{"compound": "tetragonal Mn2CdSi", "space_group": "P4/mmm", "method": "DFT-HSE06", "calculated band gap [eV]": 0.0}
{"compound": "tetragonal LaAgSi", "space_group": "I41md", "system": "-2.4% biaxial strain in the (001) plane", "method": "DFT-r2SCAN", "cell volume per atom [Å³/atom]": 23}
{"compound": "orthorhombic ordered Mg0.75Cd0.25O", "space_group": "Pmmm", "system": "+1.5% uniaxial strain along [100], other dimensions held", "method": "DFT-PBEsol", "softest optical mode frequency at q = 0 (negative if unstable) [cm-1]": 112.4, "one-third of the trace of the high-frequency dielectric tensor": 4.005, "long-wavelength index of refraction (isotropic average)": 2.001}
{"compound": "Ba3Mg2Cu2As4", "space_group": "P-3m1", "method": "DFT-HSE06", "remark": "without LO-TO splitting", "highest-frequency Γ mode without LO–TO splitting [cm-1]": 290}
{"compound": "orthorhombic IrPdO4", "space_group": "Cmmm", "system": "+2.25% biaxial strain in the (001) plane", "method": "M06-SX", "magnetic moment per atom [Bohr magnetons per atom]": 0.2}
{"compound": "trigonal Nb2OSe3", "space_group": "P3m1", "method": "rVV10", "remark": "without LO-TO splitting", "highest-frequency Γ mode without LO–TO splitting [cm-1]": 432}
{"compound": "RuCo5", "space_group": "P-62m", "method": "DFT-PBEsol", "cell volume per atom [Å³/atom]": 11}
{"compound": "tetragonal AgCu5", "space_group": "P4/mmm", "system": "-0.75% uniaxial strain along [110]", "method": "WC", "calculated band gap [eV]": 0.0}